Simulation summary

PBE+D3(BJ) gives a sheet of tetradymite-type Bi2Se2Te (2 layers thick) an ionization energy of 5.5 eV.
HSE06@PBE gives the (010) surface plane of ordered Mg0.25Cd0.75S (P21/m, #11) (film 7.6 angstroms in thickness) an ionization energy of 5.8 eV.